Calculated properties

With r²SCAN+D3(BJ), we obtain for W3TiSe8 in P-6m2 a mean density of states in a window of roughly ±0.4 eV centred on E_F of 0.154 states/eV per atom.

Calculations on CuV3O8 in C2/m (-0.5% biaxial strain in the (010) plane) with DFT (PBEsol) yield a mean density of states in a window of roughly ±0.4 eV centred on E_F of 0.362 states/eV per atom and a largest local spin magnetic moment μ_spin of 0.188 μ_B.